Computed values

Calculations on the H-decorated V_O near the interface between the (001) face of monoclinic HfO2 and amorphous SiO2 (2.5 Å into the monoclinic HfO2 from interface 1) with HISS (remark: one site in one model; shallow levels aren't counted; the passivant doesn't stay bonded at the defect; a nearby site is lower; a lower state of another sort isn't counted; includes a wider rearrangement of the stack; its depth differs with its charge) yield a lowest-formation-energy charge state at the VBM of monoclinic HfO2 of 3 e and a q_stable (EF at CBM of m-HfO2) of -1 e.